Simulation summary

With r²SCAN+rVV10, we obtain for PaOI (R-3m) a number of 5p electrons per iodine atom in filled states of 5.1 and a centroid of the occupied I 5p PDOS (E_VBM = 0) of -4.05 eV.

Calculations on Ta4Cu2N (Fd-3m) with DFT-r2SCAN yield a number of 5d electrons per tantalum atom in filled states of 4.0, a centre of gravity of the occupied Ta 5d states with respect to the Fermi energy of -2.71 eV, a number of 3d electrons per copper atom in filled states of 9.6, a centre of gravity of the occupied Cu 3d states with respect to the Fermi energy of -4.10 eV, a number of 2p electrons per nitrogen atom in filled states of 4.1 and a centre of gravity of the occupied N 2p states with respect to the Fermi energy of -6.43 eV.